Within r2SCAN+rVV10, a dilute Nb solute in rhombohedral bismuth (remark: it replaces Bi) is found to have an enthalpy of solution from the pure element of 2.42 eV, a solution enthalpy at the solid solubility limit of 2.54 eV, a solute misfit volume of -20.2 Å³ per solute atom and a magnetic moment m of the solute of 0.9 μB.
A dilute Sn solute in WC-type niobium nitride was studied in r2SCAN meta-GGA (remark: it replaces Nb; with a chemical potential of -1.63 eV for the replaced atom), where its enthalpy of solution from the pure element equals 3.73 eV.
Within r2SCAN meta-GGA, a dilute Ga solute in cubic La$_{6}$Pd$_{13}$Zn$_{4}$ [Im$\bar{3}$m] (remark: it replaces Zn; with a chemical potential of -0.63 eV for the replaced atom) is found to have an enthalpy of solution from the pure element of -0.98 eV.
Within r2SCAN meta-GGA, a dilute W solute in η2-CuAl (remark: it replaces Cu; with a chemical potential of -0.32 eV for the replaced atom) is found to have an enthalpy of solution from the pure element of 1.40 eV.
Within r2SCAN meta-GGA, a dilute Cr solute in cubic triiron silicide (Fe$_{3}$Si) [Fm$\bar{3}$m] (remark: it replaces Fe; with a chemical potential of -0.13 eV for the replaced atom) is found to have an enthalpy of solution from the pure element of 0.01 eV.
A dilute O solute on N's site in Cr6CN2 [P-31m] was studied in r2SCAN meta-GGA (remark: with a chemical potential of -1.72 eV for the replaced atom), where its enthalpy of solution from the pure element equals -2.91 eV.
A dilute Ta solute in orthorhombic RuIr$_{3}$O$_{8}$ [Immm] was studied in r2SCAN meta-GGA (remark: it replaces Ir; with a chemical potential of -0.65 eV for the replaced atom), where its enthalpy of solution from the pure element equals -7.14 eV.
Within r2SCAN meta-GGA, a dilute Te solute in tetragonal niobium phosphide (NbP) [I4$_{1}$md] (remark: it replaces P; with a chemical potential of -1.6 eV for the replaced atom) is found to have an enthalpy of solution from the pure element of 0.78 eV.
Within r2SCAN meta-GGA, a dilute Si solute in NiPt3 [P4/mmm] (remark: it replaces Ni; with a chemical potential of -0.31 eV for the replaced atom) is found to have an enthalpy of solution from the pure element of -1.90 eV.
Within r2SCAN meta-GGA, a dilute Ru solute in Pt [Fm-3m] (remark: it replaces Pt) is found to have an enthalpy of solution from the pure element of -0.03 eV, a solution enthalpy at the solid solubility limit of 0.05 eV, a solute misfit volume of -0.8 Å³ per solute atom, a magnetic moment m of the solute of 1.6 μB and a maximum binding energy between the solute and a neighbouring vacancy of -0.09 eV.
A dilute P solute in CaF2-type cobalt disilicide was studied in r2SCAN meta-GGA (remark: it replaces Si; with a chemical potential of -0.25 eV for the replaced atom), where its enthalpy of solution from the pure element equals -0.27 eV.
Within r2SCAN meta-GGA, a dilute As solute in GdFeO3-type SRO (remark: it replaces Ru; with a chemical potential of -1.27 eV for the replaced atom) is found to have an enthalpy of solution from the pure element of -1.07 eV.
A dilute Ga solute in Y5Si4 [Pnma] was studied in r2SCAN meta-GGA (remark: it replaces Si; with a chemical potential of -1.37 eV for the replaced atom), where its enthalpy of solution from the pure element equals -1.12 eV.
Within r2SCAN meta-GGA, a dilute Sb solute in orthorhombic ZrPtSi [Pnma] (remark: it replaces Si; with a chemical potential of -1.29 eV for the replaced atom) is found to have an enthalpy of solution from the pure element of 0.31 eV.
Within r2SCAN meta-GGA, a dilute Ca solute in MnAl6 [Cmcm] (remark: it replaces Al; with a chemical potential of 0.0 eV for the replaced atom) is found to have an enthalpy of solution from the pure element of 0.90 eV.
A dilute Sn solute in L12 CrPt$_{3}$ [Pm$\bar{3}$m] was studied in r2SCAN meta-GGA (remark: it replaces Cr; with a chemical potential of -1.19 eV for the replaced atom), where its enthalpy of solution from the pure element equals -1.14 eV.